Simulation summary

interstitial O near the interface of SiO2 on 4H-SiC(11-20), 0.6 Å into the amorphous SiO2 from interface 1, bonded to 2 Si at charge +2, bonded to 2 Si at charge -2 by TASK (remark: one site in one model; a metastable level in HSE06; its rebonding leaves an atom further out short of a bond; not converged with the cell's size; its depth differs with its charge; the same calculation in HSE06 missed its lab check) => transition level above valence band of 4H-SiC (-1/-2) 1.63 eV